Simulation summary

According to GAM, ordered Hg0.4Zn0.6S(010) in Imm2, No. 44 (9.9 Å film) has an ionization potential of 5.73 eV.
According to HSE06, BiGaSe3(010) in P21/m, No. 11 (11.7 Å film) (remark: doubtful: the cells may differ in a second way, such as a distortion that only some of them made, so their differences needn't come from the stated change) has an ionization potential of 5.87 eV.
At the rSCAN level, NaAsS2(001) in C2/c, No. 15 (5.5 Å film) shows an ionization potential of 5.49 eV.
At the PBEsol level, the (010) surface of CdHg4S5 in Cm (6.2 Å film) shows an ionization potential of 5.58 eV.
At the HSE06 level, BeCd2SeTe2(010) in Imm2, No. 44 (8.5 Å film) shows an ionization potential of 5.49 eV.
At the r²SCAN+D4 level, an isolated sheet of GaAlSe3 in Cmc21, No. 36 (2 layers) shows an ionization potential of 6.37 eV.
According to HISS, LaSeCl(100) in Pnma, No. 62 (11.3 Å film) has an ionization potential of 6.59 eV.
According to MVS, a sheet of MoSSe in Pnnm (1 layer) has an ionization potential of 6.00 eV.